DFT results

SevenNet-l3i5 (machine-learned potential) predicts that tetragonal ordered Mg0.2Zn0.8Se (I-4, tetragonal) has a formation energy of -0.82 eV per atom.

PET-OMat-S (machine-learned potential) predicts that monoclinic AlB3NAs3 (Pm, monoclinic) has a formation energy of 0.23 eV per atom.

r²SCAN predicts that HfZrTi2Ni4Ge4 (Pm) has a formation energy of -0.78 eV per atom.

optB88-vdW predicts that orthorhombic Ga5InNPSb4 (Pmm2, orthorhombic) (remark: doubtful: it includes the strain energy of another functional's geometry) has a formation energy of -0.12 eV per atom.